Calculated properties

TiC on 2.2 nm HfO2 and 0.4 nm SiO2, oxygen plane with 3 vacant, contact plane with 4 vacant, second plane with 1 N and 2 O / VASP (PBE) / V$_{th}$ -0.338 V / areal carrier density in the channel 20.9 10¹²/cm² / metal gate EWF 3.86 eV
HfN–HfO$_{2}$–SiO$_{2}$ heterostructure with 2.1 nm of HfO$_{2}$, 0.5 nm of SiO$_{2}$ and an oxygen plane hosting 3 N / our DFT code (r2SCAN) / V$_{th}$ -0.731 V / log₁₀ J$_{g}$ 0.536 A/cm² / metal gate EWF 3.47 eV
high-k/metal gate stack of TiN, 1.9 nm HfO$_{2}$ and 0.7 nm interfacial SiO$_{2}$ whose cap plane contains 2 Ti, oxygen plane 3 N and contact plane 4 Al / our DFT code (r2SCAN) / V$_{th}$ -0.102 V / areal carrier density in the channel 12.6 10¹²/cm² / metal gate EWF 4.10 eV